Simulation summary

rev-vdW-DF2 run on bare Rh(111) surface, ordered monolayer of the thiol C2H6S (R-SH → RS* + ½ H2, R = ethyl), packing density 4.02 molecules/nm², 1 per supercell (remark: this kind of calculation missed its lab check; such changes were mostly too negative) finished: change in work function on coating = -1.61 eV